Simulation summary

* Nb₁₄S₅ (Pnma, #62): r²SCAN average interband ε₂ between 800 and 2500 nm 61